Simulation summary

formula & system & functional & remark & result \\
\hline
an O vacancy with added S near the interface of amorphous Al2O3 on β-Ga2O3(-201) & 1.1 Å into the amorphous Al2O3 from interface 1 & DFT (r2SCAN) & one site in one model; a lower structure may be missing; includes a wider rearrangement of the stack; not checked against measurements & Eb(S) at constant q = +2 (vs. free S atom, Eb > 0 means bound) 2.27 eV \\
an O vacancy with added S near the interface of monoclinic HfO2(001) on amorphous SiO2 & 0.2 Å into the monoclinic HfO2 from interface 1 & DFT (r2SCAN) & one site in one model; the defect moves or rebonds away from this site; not checked against measurements & binding energy (positive if bound) relative to a free S atom (Fermi level at mid-gap of monoclinic HfO2) 2.99 eV \\